We ran rVV10 on C<sub>4</sub>H<sub>2</sub>N<sub>2</sub>Se<sub>4</sub> [P2<sub>1</sub>/c] (P = 4.5 GPa) and found that its volume is 13.4 Å³/atom.
We ran RPA@r²SCAN on Sr<sub>3</sub>As<sub>2</sub> (strontium arsenide) [Immm] (remark: doubtful: it includes the strain energy of another functional's geometry) and found that its energy relative to the P-3m1 structure is 95.69 meV/atom.
We ran HSE06+D3 on SiI<sub>3</sub>At [Pmn2<sub>1</sub>] (P = 2 GPa) and found that its longest distance from Si to its first shell of neighbours is 2.503 Å and its change in volume is -21.94 %.
We ran DFT-HSE06 on ordered Zn<sub>0.5</sub>Cd<sub>0.5</sub>Se<sub>2</sub> [P2<sub>1</sub>/c] (applied [001]–[010] shear of +4.5%) and found that its calculated smallest direct gap is 1.814 eV, its energy relative to the unstrained cell is 4.468 meV/atom and its shear stress is 1.396 GPa.
We ran DFT-r2SCAN on Y3Zn2Ga [P-3m1] (+0.8% biaxial strain in the (0001) plane) and found that its volume is 23.0 Å³/atom.
When NpCs<sub>2</sub>I<sub>6</sub> [Fm-3m] is calculated with LDA+U (remark: doubtful), the calculated band gap is 0.00 eV.
We ran DFT-PBEsol on Ga<sub>2</sub>SiGeO<sub>6</sub> [P31m] (P = 3 GPa) and found that its electron effective mass is 0.33 m_e.
When Ag<sub>3</sub>ZnCu<sub>2</sub>Gd<sub>6</sub> [I4mm] is calculated with DFT-HSE06, the density of states within about 0.4 eV of the Fermi level is 0.692 states/eV per atom, the spin polarisation near the Fermi level is 21.69 % and the largest spin moment on one atom is 7.277 μB.
We ran PET-OMat-S (machine-learned potential) on AlTaNb2W4 [C2/m] and found that its volume is 16.8 Å³/atom.
We ran DFT-r2SCAN on Sn<sub>4</sub>NiPd [P4/mmm] and found that its lattice constant a is 4.474 Å, its lattice constant c is 6.426 Å, its density is 8.262 g/cm³, its mean distance to the nearest neighbour is 2.732 Å, its shortest distance from Sn to its first shell of neighbours is 2.721 Å and its longest distance from Sn to its first shell of neighbours is 3.328 Å.
We ran DFT-PBEsol on Al<sub>2</sub>In<sub>2</sub>CaSrTe<sub>8</sub> [P422] and found that its volume is 32.8 Å³/atom.
We ran mBJ on chalcopyrite zinc silicon phosphide ((001) biaxial strain, ε = -1.6%) and found that its hole mass (harmonic mean over directions) is 0.362 m_e. As measured, unstrained ZnSiP2 (I-42d) has a hole mass of 0.4 m_e (300 K, Hall effect).
When CoTi<sub>4</sub>Se<sub>8</sub> [C2/m] (cell parameters taken from Ti<sub>4</sub>CoS<sub>8</sub>) is calculated with DFT-PBEsol, the density of states within about 0.4 eV of the Fermi level is 0.463 states/eV per atom.
When RhRbCs<sub>3</sub>O<sub>4</sub> [Cm] (applied [010]–[100] shear of +1.8%) is calculated with DFT (LDA), the magnetic moment is 0.33 μB/atom.
When Sn<sub>9</sub>Si<sub>2</sub>C [P3m1] is calculated with LAK (remark: doubtful: it includes the strain energy of another functional's geometry), the formation energy is 0.45 eV/atom.
We ran DFT-HSE06 on WVB<sub>4</sub> [Pmmm] (uniaxial [100] strain of -1%) and found that its volume is 8.1 Å³/atom.